AgFeZrF7 (space group Cmcm) was studied in PBE+U, where its net magnetic moment equals 0.40 μB/atom.

Mg3Ni3VO8 (space group #12) was studied in r2SCAN, where its net magnetic moment equals 0.47 μB/atom.

Ta3Fe5B2 (space group #127) was studied in PBE, where its net magnetic moment equals 0.02 μB/atom.

Within PBE+D3(BJ), VPtSe4 (space group #12) ((100) in-plane biaxial strain of -2.4%, no out-of-plane cell relaxation) is found to have a net magnetic moment of 0.20 μB/atom.

MnFe2Pt4Co5 (space group #47) was studied in LDA, where its net magnetic moment equals 1.33 μB/atom.

CoCu (space group P-6m2) was studied in LDA, where its net magnetic moment equals 0.72 μB/atom.

Within WC, Ni3Fe (space group R-3m) is found to have a net magnetic moment of 1.06 μB/atom. Measurements on Ni3Fe (Cu3Au type, Pm-3m) find a saturation moment per atom of 1.2 μB (ordered, approximate).

Within HSE06, ZrV2SSe5 (space group #156) is found to have a net magnetic moment of 0.23 μB/atom.

AuFeOSe (space group #67) was studied in PBE, where its net magnetic moment equals 0.00 μB/atom.

PdNi2 (space group Immm) (spins alternating (010) planes) was studied in PBE, where its net magnetic moment equals 0.00 μB/atom.

Within PBEsol, AgVTe2 (space group #166) (fixed AgSbTe2 cell) is found to have a net magnetic moment of 0.53 μB/atom.

Ca3CrNiO6 (space group #15) was studied in PBE+U, where its net magnetic moment equals 0.36 μB/atom.

Co2SiO4 (space group Fd-3m) (spins alternating (001) planes) was studied in PBE, where its net magnetic moment equals 0.00 μB/atom.

Within PBEsol, CeCu2SiGe (space group #107) (+1.6% biaxial strain parallel to (100)) is found to have a net magnetic moment of 0.07 μB/atom.

Within PW91, AgRu3 (space group #221) is found to have a net magnetic moment of 0.37 μB/atom.

Within PBE+U, Co4Ta2O9 (space group #165) is found to have a net magnetic moment of 0.80 μB/atom.